Calculated properties

At the r²SCAN level, TmBiS$_3$ (R$\bar{3}$) shows a formation energy of -1.4 eV/atom.

At the r²SCAN level, Ni$_5$B$_2$ (C2/c) shows a formation energy of -0.3 eV/atom.